First-principles data

formula & symmetry & case & theory & remark & result \\
\hline
Sc$_3$SiN & - & (100) surface slab, about 9 Å thick (on the ordered crystal's own axes), with Lu for the outermost Sc & HSE03+SOC & - & electronic DOS in a window of about ±0.2 eV centered on the Fermi energy 0.698 states/eV per atom \\
rhombohedral KZrTe$_2$(11-20) slab & R3m & 8.1 Å film & DFT (r2SCAN) & - & electronic DOS in a window of about ±0.2 eV centered on the Fermi energy 0.605 states/eV per atom \\
L12 Fe3Pt & Pm-3m & (311) surface, 6.6 Å film & DFT-PBEsol & - & electronic DOS in a window of about ±0.2 eV centered on the Fermi energy 1.126 states/eV per atom; spin polarization near the Fermi level -62.77 %; maximum site-projected spin moment 2.947 Bohr magnetons \\
rhombohedral Sc$_2$TeSe(11-20) slab & R-3m & 13.8 Å film & DFT-PBEsol & - & electronic DOS in a window of about ±0.2 eV centered on the Fermi energy 0.658 states/eV per atom \\
rhombohedral Ba$_2$CuZn(11-20) slab & R3m & 6.7 Å film & DFT-PBEsol & doubtful & electronic DOS in a window of about ±0.2 eV centered on the Fermi energy 1.098 states/eV per atom \\
Ca2RuRhO6 & C2/m & (110) surface, 11.9 Å film & BEEF-vdW & doubtful & electronic DOS in a window of about ±0.2 eV centered on the Fermi energy 0.530 states/eV per atom; spin polarization near the Fermi level -6.52 %; maximum site-projected spin moment 0.855 Bohr magnetons \\
Zr6PdIn & I4/mmm & - & hybrid DFT (HSE06) & - & electronic DOS in a window of about ±0.2 eV centered on the Fermi energy 0.691 states/eV per atom \\
tetragonal Sr$_4$AuGa & P4/mmm & - & SOGGA & - & electronic DOS in a window of about ±0.2 eV centered on the Fermi energy 0.918 states/eV per atom \\
L21 ScCu$_2$Ga(110) slab & - & 10.8 Å film & hybrid DFT (HSE06) & - & electronic DOS in a window of about ±0.2 eV centered on the Fermi energy 0.363 states/eV per atom \\
tetragonal IrRhGe$_4$(100) slab & I4$_1$/amd & 8.3 Å film & DFT-PBEsol & - & electronic DOS in a window of about ±0.2 eV centered on the Fermi energy 0.545 states/eV per atom \\
NbRu2Fe & P4/mmm & (110) surface, 6.6 Å film & DFT (LDA) & - & electronic DOS in a window of about ±0.2 eV centered on the Fermi energy 1.130 states/eV per atom; spin polarization near the Fermi level -7.69 %; maximum site-projected spin moment 2.727 Bohr magnetons \\
TbB12 & Fm-3m & (001) surface, 7.4 Å film & HISS & - & electronic DOS in a window of about ±0.2 eV centered on the Fermi energy 0.169 states/eV per atom; maximum site-projected spin moment 6.038 Bohr magnetons \\
tetragonal Ti$_2$IrGe$_2$(100) slab & P4/mnc & 6.4 Å film & SOGGA & - & electronic DOS in a window of about ±0.2 eV centered on the Fermi energy 0.691 states/eV per atom \\
Ba2Mg2ScBi4 & C2/m & (001) surface, 7.2 Å film & DFT (LDA) & doubtful & electronic DOS in a window of about ±0.2 eV centered on the Fermi energy 0.504 states/eV per atom \\
trigonal Ag$_2$Al$_7$(11-20) slab & P-31m & 7.6 Å film & MGGAC & - & electronic DOS in a window of about ±0.2 eV centered on the Fermi energy 0.333 states/eV per atom \\
tetragonal SrMg$_4$ & I4/m & - & hybrid DFT (HSE06) & - & electronic DOS in a window of about ±0.2 eV centered on the Fermi energy 0.408 states/eV per atom \\
NpAsS & P4/nmm & (100) surface, 7.6 Å film & DFT (LDA) & doubtful & electronic DOS in a window of about ±0.2 eV centered on the Fermi energy 2.332 states/eV per atom \\
tetragonal Pt$_8$Sn & I4/mmm & - & mBEEF & - & electronic DOS in a window of about ±0.2 eV centered on the Fermi energy 0.959 states/eV per atom \\
hexagonal Au$_2$Sb(0001) slab & P6$_3$/mmc & 12.8 Å film & rVV10 & - & electronic DOS in a window of about ±0.2 eV centered on the Fermi energy 0.454 states/eV per atom \\
tetragonal Rh$_2$ZnGe(110) slab & P4/mmm & 4.2 Å film & BEEF-vdW & - & electronic DOS in a window of about ±0.2 eV centered on the Fermi energy 0.669 states/eV per atom \\
cubic Ni$_6$BSn$_2$(111) slab & Fm-3m & 4.3 Å film & hybrid DFT (HSE06) & doubtful & electronic DOS in a window of about ±0.2 eV centered on the Fermi energy 0.525 states/eV per atom \\
hexagonal YRhZn & P-62m & - & MS-PBEl & - & electronic DOS in a window of about ±0.2 eV centered on the Fermi energy 0.506 states/eV per atom \\
tetragonal Nb$_2$Ru$_3$Al(110) slab & P4/mmm & 8.8 Å film & r2SCAN+D3(BJ)+SOC & doubtful & electronic DOS in a window of about ±0.2 eV centered on the Fermi energy 0.476 states/eV per atom \\
Co2PtSi2 & - & (100) film, about 13 Å thick (on the ordered crystal's own axes) & rev-vdW-DF2 & - & electronic DOS in a window of about ±0.2 eV centered on the Fermi energy 0.744 states/eV per atom \\